First-principles data

formula; case; method; remark; relative energy of the P interstitial or interstitialcy, referenced to the most stable P state there [eV]
P diffusion along the coincidence interface of Ir(111) with O-terminated α-quartz SiO2(0001); matched at 13:4 surface cells, rotated by 13.9°, SiO2 strained by -0.4% and -0.4%; PBEsol; "the same calculation in r2SCAN missed its lab check; an idealized interface; metastable, as the host can rebuild around the defect"; 0.00